DFT results

AbA-BcB-CaC-AbA-BcB stacked WS2 with layer number N = 5 (anion positions in capital letters, lowest atomic plane first) was studied in r²SCAN+rVV10 (remark: not checked against measurements), where its interlayer binding energy per interface equals 22.32 meV/Å^2.
Within r²SCAN+rVV10, 4-layer WSe2 with AbA BcB CaC BcB stacking (anion positions in capital letters, lowest atomic plane first) (remark: not checked against measurements) is found to have an interlayer binding energy per interface of 21.82 meV/Å^2.
Within r²SCAN+rVV10, a 5-layer stack of BN in Ab Bc Ca Bc Ca stacking (anion positions in capital letters, lowest atomic plane first) (remark: not checked against measurements) is found to have an interlayer binding energy per interface of 21.53 meV/Å^2.
Within optB86b-vdW, a parallel InSe homobilayer undergoing a sliding-induced stacking transition from AbbA BccB to AbbA CaaC (+1% in-plane biaxial strain, sites labeled bottom to top, uppercase for anions and lowercase for cations) (remark: not checked against measurements; sensitive to the choice of valence shells) is found to have a binding energy between the layers of 18.83 meV/Å^2, an activation energy for interlayer sliding of 21.47 meV per unit cell, an areal sliding energy barrier of 1.503 meV/Å^2 and a τ_max for interlayer sliding of 323 MPa.
Within r²SCAN+rVV10, a 4-layer stack of H-MoTe2 in AbA BaB AbA BaB stacking (sites lettered from the bottom, anions in capitals) (remark: not checked against measurements) is found to have an interlayer binding energy per interface of 22.71 meV/Å^2, an electrostatic potential difference (vacuum above minus vacuum below) of 0.0 mV and an out-of-plane 2D polarization (positive upward) of 0.000 pC/m.
Within DFT (LDA), a 5-layer stack of MoS2 in AbA BcB CaC BcB CaC stacking (anion positions in capital letters, lowest atomic plane first) (remark: not checked against measurements; the LDA lacks long-range dispersion) is found to have an interlayer binding energy per interface of 12.59 meV/Å^2.
monolayer α-In2Se3 (tetrahedral side down) sliding over monolayer α-In2Se3 (tetrahedral side up) from the AcBbA BcCaB to the AcBbA CaAbC configuration (-2% in-plane biaxial strain, sites labeled bottom to top, uppercase for anions and lowercase for cations) was studied in rev-vdW-DF2 (remark: not checked against measurements; a layer's own planes slip at some shifts, so it may keep its form only by symmetry; sensitive to the choice of valence shells), where its binding energy between the layers equals 15.88 meV/Å^2 and its τ_max for interlayer sliding equals 284 MPa.